Computed values

compound  symmetry  system  functional  remark  result
Ga4P2AsSb  Pmm2  +1% biaxial strain in the (100) plane  PBE  doubtful: the gap is so narrow that the bands may be crossed or inverted  calculated smallest direct gap 0.025 eV
SnSi3Ge4  P-4m2  -  GFN1-xTB (tight binding)  -  lowest optical phonon at the zone centre (negative if imaginary) 40.66 cm⁻¹